{"compound": "Sn4S7Te", "space_group": "P3m1, trigonal", "method": "r2SCAN", "DOS near EF (about ±0.4 eV) [states/eV per atom]": 0.122}
{"compound": "Nb2ZrCN2", "space_group": "C2/m, monoclinic", "system": "Hf_Zr defect, 1-in-5 replacement", "method": "MS2", "DOS near EF (about ±0.4 eV) [states/eV per atom]": 0.363}
{"compound": "InPd2Sr2", "space_group": "P-1, triclinic", "system": "Hg_In defect, 1-in-6 replacement", "method": "PBEsol", "DOS near EF (about ±0.4 eV) [states/eV per atom]": 0.466}
{"compound": "Mo3NbS3Se5", "space_group": "Pm, monoclinic", "method": "LDA", "remark": "doubtful", "DOS near EF (about ±0.4 eV) [states/eV per atom]": 0.263}
{"compound": "AlGa3Ti4", "space_group": "Pmmm, orthorhombic", "system": "Sn_Ga defect (site 1 of 3), 1-in-12 replacement", "method": "PBE", "DOS near EF (about ±0.4 eV) [states/eV per atom]": 0.728}
{"compound": "TaC", "space_group": "F-43m", "system": "neutral F interstitial, 32-atom cell", "method": "AM05", "DOS near EF (about ±0.4 eV) [states/eV per atom]": 0.370}
{"compound": "ZnCuBe4", "space_group": "F-43m, cubic", "method": "PBE+D3", "DOS near EF (about ±0.4 eV) [states/eV per atom]": 0.166}
{"compound": "Si2CGe", "space_group": "P3m1", "system": "neutral H interstitial, 32-atom cell", "method": "PBEsol", "DOS near EF (about ±0.4 eV) [states/eV per atom]": 0.175}